Computed values

formula	system	functional	remark	log₁₀[k_∞(100 °C)/(cm³ molec⁻¹ s⁻¹)]	log₁₀[k_∞(200 °C)/(cm³ molec⁻¹ s⁻¹)]	log₁₀[k_∞(300 °C)/(cm³ molec⁻¹ s⁻¹)]	log₁₀[k_∞(400 °C)/(cm³ molec⁻¹ s⁻¹)]
gas-phase abstraction Al(CH3CH(CH3)O)(CH3)2 + Br → Al(CH3CH(CH3)O)(CH2)(CH3) + HBr	-	transition-state theory with Eckart tunneling on PBE0-D3(BJ)//ωB97X-D3(BJ)	the pair may be trapped as a complex	-15.9	-15.0	-14.4	-14.0
gas-phase silylation MoO2(acac)2 + SiHCl3 → MoO2(SiCl3)(acac) + Hacac	Hacac: acetylacetone (enol), acac: acetylacetonate	transition-state theory with Eckart tunneling on r2SCAN-D4//ωB97X-D3(BJ)	not checked against measurements; a far lower saddle may exist; another path may be far faster	-40.3	-35.2	-31.8	-29.4
reaction of SiH2(CH3)2 with H2 to form SiH3CH3 and CH4 in the gas phase	-	transition-state theory with Eckart tunneling on CCSD(T)//ωB97X-D3(BJ)	the same calculation in ωB97M-V missed its lab check on rates	-54.0	-45.4	-39.6	-35.5
gas-phase protolysis Co(Me-amd)2 + N2H4 → Co(Me-amd)(NH2NH) + HMe-amd	HMe-amd: N,N'-dimethylacetamidine, Me-amd: N,N'-dimethylacetamidinate	transition-state theory with Eckart tunneling on ωB97M-V//ωB97X-D3(BJ)	this method missed its lab check on rates; in ωB97M-V at 300 °C it's limited by the products' separation, so only an upper bound; a ground state's spin is unsure; overstated, as the saddle lies below the reactants	-18.2	-15.8	-14.2	-13.2
gas-phase abstraction reaction of O atoms with Ga(C2H5)3 to give Ga(C2H4)(C2H5)2 and OH	-	transition-state theory with Eckart tunneling on ωB97M-V//ωB97X-D3(BJ)	in ωB97M-V at 300 °C it's limited by collisions, so only an upper bound; overstated, as the saddle lies below the reactants; the pair may be trapped as a complex	-9.2	-9.2	-9.1	-9.1
reaction of Rh(CH2CHCH2)(CO)2 with HBr to form RhBr(CO)2 and CH3CHCH2 in the gas phase	-	transition-state theory with Eckart tunneling on r2SCAN-D4//ωB97X-D3(BJ)	the same calculation in ωB97M-V missed its lab check on rates	-17.5	-16.7	-16.1	-15.7
gas-phase protolysis Mo((CH3)3CN)2Cl2 + CH3OH → Mo((CH3)3CN)2(CH3O)Cl + HCl	-	transition-state theory with Eckart tunneling on PBE0-D3(BJ)//ωB97X-D3(BJ)	the same calculation in ωB97M-V missed its lab check on rates	-18.8	-17.9	-17.3	-16.9
the gas-phase protolysis SiH2Cl2 + CH3C(O)OH → SiH2ClOC(CH3)(O) + HCl	-	transition-state theory with Eckart tunneling on r2SCAN-D4//ωB97X-D3(BJ)	the same calculation in ωB97M-V missed its lab check on rates	-21.2	-19.9	-19.0	-18.4
homogeneous gas reaction Ta(CH3)3Cl2 + CF3 → Ta(CH2)(CH3)2Cl2 + CHF3 (abstraction route)	-	transition-state theory with Eckart tunneling on r2SCAN-D4//ωB97X-D3(BJ)	not checked against measurements	-15.4	-15.1	-14.9	-14.7
homogeneous gas reaction GeCl2 + SiCl3 → GeCl + SiCl4 (abstraction route)	-	transition-state theory with Eckart tunneling on PW6B95-D3(BJ)//ωB97X-D3(BJ)	overstated, as the saddle lies below the reactants	-10.8	-11.7	-12.3	-12.6
gas-phase oxidative addition CuCp + SiH2Cl2 → Cu(SiH2Cl)CpCl	-	transition-state theory with Eckart tunneling on PW6B95-D3(BJ)//ωB97X-D3(BJ)	the same calculation in ωB97M-V missed its lab check on rates; overstated, as the saddle lies below the reactants; may be far slower at low pressure	-9.6	-10.0	-10.7	-11.2
the gas-phase abstraction Al(C2H5)3 + O → Al(CH3CH)(C2H5)2 + OH	-	transition-state theory with Eckart tunneling on r2SCAN-D4//ωB97X-D3(BJ)	in ωB97M-V at 300 °C it's limited by collisions, so only an upper bound; overstated, as the saddle lies below the reactants; the pair may be trapped as a complex	-9.2	-9.2	-9.1	-9.1
reaction of Ti(OH)3I with H2O to form Ti(OH)4 and HI in the gas phase	-	transition-state theory with Eckart tunneling on PBE0-D3(BJ)//ωB97X-D3(BJ)	the same calculation in ωB97M-V missed its lab check on rates	-15.2	-14.9	-14.7	-14.5
reaction of W(NH2)2F4 with NH3 to form W(NH2)3F3 and HF in the gas phase	-	transition-state theory with Eckart tunneling on PW6B95-D3(BJ)//ωB97X-D3(BJ)	the same calculation in ωB97M-V missed its lab check on rates	-25.1	-22.9	-21.4	-20.3
gas-phase reaction Hf(MeCp)2(CH3)2 + SiH(NH2)3 → HfH(MeCp)2(CH3) + Si(CH3)(NH2)3	second reactant: a molecular model of a hydride on nitride; surface modeled: silicon nitride	transition-state theory with Eckart tunneling on ωB97M-V//ωB97X-D3(BJ)	not checked against measurements	-28.7	-26.4	-24.9	-23.8
gas-phase protolysis TaH2Cp2(OH) + H2O → TaHCp2(OH)2 + H2	-	transition-state theory with Eckart tunneling on r2SCAN-D4//ωB97X-D3(BJ)	the same calculation in ωB97M-V missed its lab check on rates; part of the path wasn't followed, so the barrier may be higher	-23.1	-21.1	-19.7	-18.7
protolytic ligand substitution of WBr5(g) with (CH3)2NNH2(g) that produces W(CH3N(CH3)NH)Br4(g) and releases HBr(g)	-	transition-state theory with Eckart tunneling on PW6B95-D3(BJ)//ωB97X-D3(BJ)	the same calculation in ωB97M-V missed its lab check on rates; overstated, as the saddle lies below the reactants; strong spin-orbit coupling is left out	-13.0	-13.7	-14.1	-14.3
the gas-phase abstraction Co(tmeda)Cl2 + NH2 → Co(CH3N(CH3)CH2CHN(CH3)CH3)Cl2 + NH3	tmeda: tetramethylethylenediamine	transition-state theory with Eckart tunneling on r2SCAN-D4//ωB97X-D3(BJ)	not checked against measurements; spin-contaminated	-9.3	-9.8	-10.3	-10.8
gas-phase ligand-exchange reaction WH2Br3 + SiH4 → WH3Br2 + SiH3Br	-	transition-state theory with Eckart tunneling on r2SCAN-D4//ωB97X-D3(BJ)	not checked against measurements; strong spin-orbit coupling is left out	-23.2	-21.2	-19.9	-19.0
the gas-phase ligand exchange SiH2ClCH3 + BH3 → SiH3Cl + BH2CH3	-	transition-state theory with Eckart tunneling on PBE0-D3(BJ)//ωB97X-D3(BJ)	not checked against measurements	-19.0	-17.9	-17.2	-16.7
gas-phase ligand-exchange reaction MoOCl3 + SiH2Cl2 → MoH(O)Cl2 + SiHCl3	-	transition-state theory with Eckart tunneling on PBE0-D3(BJ)//ωB97X-D3(BJ)	not checked against measurements	-21.3	-20.1	-19.4	-18.8
gas-phase ligand exchange PtH2(CH3)Cp + SiH4 → PtH3Cp + SiH3CH3	-	transition-state theory with Eckart tunneling on ωB97M-V//ωB97X-D3(BJ)	not checked against measurements; part of the path wasn't followed, so the barrier may be higher; a far lower saddle may exist	-39.4	-34.0	-30.4	-27.9
the gas-phase ligand exchange SiH3I + BH3 → SiH4 + BH2I	-	transition-state theory with Eckart tunneling on r2SCAN-D4//ωB97X-D3(BJ)	not checked against measurements	-17.2	-16.2	-15.6	-15.1
the gas-phase oxidative addition Co(CO)3 + CH3OH → CoH(CH3O)(CO)3	-	transition-state theory with Eckart tunneling on PBE0-D3(BJ)//ωB97X-D3(BJ)	the same calculation in ωB97M-V missed its lab check on rates; may be far slower at low pressure	-27.5	-24.6	-22.7	-21.3
the gas-phase ligand exchange Sb(N(CH3)2)3 + AlH3 → SbH(N(CH3)2)2 + AlH2(N(CH3)2)	-	transition-state theory with Eckart tunneling on ωB97M-V//ωB97X-D3(BJ)	not checked against measurements; in ωB97M-V at 300 °C it's limited by collisions, so only an upper bound; overstated, as the saddle lies below the reactants; the pair may be trapped as a complex	-9.4	-9.3	-9.3	-9.3
reaction of GeH4 with (CH3)2NNH2 to form GeH3NHN(CH3)2 and H2 in the gas phase	-	transition-state theory with Eckart tunneling on CCSD(T)//ωB97X-D3(BJ)	the same calculation in ωB97M-V missed its lab check on rates; its basis overbinds saddles with such heavy atoms, so the barrier is probably too low	-42.1	-36.2	-32.2	-29.3
reaction WOCl4 + HN(CH3)2 → WO(N(CH3)2)Cl3 + HCl in the gas phase	-	transition-state theory with Eckart tunneling on ωB97M-V//ωB97X-D3(BJ)	this method missed its lab check on rates	-18.7	-17.9	-17.3	-16.8
reaction of Ir(CH3O)F5 with CH3OH to form Ir(CH3O)2F4 and HF in the gas phase	-	transition-state theory with Eckart tunneling on ωB97M-V//ωB97X-D3(BJ)	this method missed its lab check on rates; one step's saddle wasn't found in DFT; strong spin-orbit coupling is left out	-21.2	-19.6	-18.4	-17.6
reaction of TaH(CH3O)4 with H2 to form TaH2(CH3O)3 and CH3OH in the gas phase	-	transition-state theory with Eckart tunneling on PBE0-D3(BJ)//ωB97X-D3(BJ)	the same calculation in ωB97M-V missed its lab check on rates	-28.5	-25.0	-22.7	-21.1
the gas-phase protolysis Ti(CH3)Cl3 + HN(CH3)2 → Ti(N(CH3)2)Cl3 + CH4	-	transition-state theory with Eckart tunneling on PW6B95-D3(BJ)//ωB97X-D3(BJ)	the same calculation in ωB97M-V missed its lab check on rates	-21.9	-20.6	-19.6	-18.9
gas-phase abstraction MoH2(EtCp)2 + CH3 → MoH2(cyclo[C(CH2CH2)CHCHCHCH])(EtCp) + CH4	-	transition-state theory with Eckart tunneling on r2SCAN-D4//ωB97X-D3(BJ)	not checked against measurements	-18.7	-17.8	-17.0	-16.5
gas-phase ligand-exchange reaction HfH(CH3O)3 + SiH4 → HfH2(CH3O)2 + SiH3OCH3	-	transition-state theory with Eckart tunneling on ωB97M-V//ωB97X-D3(BJ)	not checked against measurements	-21.3	-19.1	-18.0	-17.3